Simulation summary

Formula & Case & Functional & Remark & Single-point removal energy of neutral F with no geometry optimization [eV] \\
\hline
clean Si(100)-p(2×2) buckled-dimer surface after addition of 1.7 F atoms per nm² & recoil ejection of F from the surface, outermost F atom with 1 F-Si bond to the surface, recoil along the outward surface normal, 1.18 nm² cell, 0 K & HSE06 on r2SCAN geometries & the same calculation in r2SCAN missed its lab check on differences between elements' cohesive energies & 5.64 \\